Calculated properties

formula, symmetry, theory, result
K4VS4, P42/nmc, r2SCAN+rVV10, minimum V–S interatomic distance 2.22 angstrom; minimum K–S interatomic distance 3.19 angstrom
Ag9BS6, P1, DFT-r2SCAN, minimum B–S interatomic distance 1.93 angstrom; minimum Ag–S interatomic distance 2.46 angstrom